DFT results

a free-standing (001) film of 7 cation layers cut from α-PbO2-type (Pbcn) TiO2, indexed on a 4.5 × 5.5 × 4.9 Å cell, bare
functional: r2SCAN+rVV10
remark: not checked against measurements; the k-mesh can miss a band edge
depth of the bulk conduction band minimum below the mean vacuum level of the two faces: 4.37 eV

substrate-free HfO2 film 6 cation layers thick, cut parallel to the (001) plane of the antipolar Pbca crystal, indexing cell 10.0 Å × 5.2 Å × 5.0 Å, H2O uptake of 5 per 52 Å² per side
functional: r2SCAN+rVV10
remark: not checked against measurements; some molecules are loosely bound and turn easily; sensitive to the arrangement of H; the k-mesh can miss a band edge
depth of the bulk conduction band minimum below the mean vacuum level of the two faces: 1.42 eV

Pca2_1 Hf0.5Zr0.5O2 (111) slab in vacuum (5 cation layers), polar axis c, Hf and Zr in alternate planes, with 1 × (3 O replaced by 2 N) on each face per 45 Å² cell
functional: r2SCAN+rVV10
remark: not checked against measurements; the k-mesh can miss a band edge
EA (bulk band edge, positive polar face): 1.36 eV
Eea relative to the bulk conduction-band edge (negatively polarised face): 2.65 eV

a free-standing (001) film of 6 cation layers cut from monoclinic (P21/c) ZrO2, with 2 HF taken up on each face per 27 Å² cell
functional: r2SCAN+rVV10
remark: not checked against measurements; sensitive to the arrangement of H; the k-mesh can miss a band edge
depth of the bulk conduction band minimum below the mean vacuum level of the two faces: 3.20 eV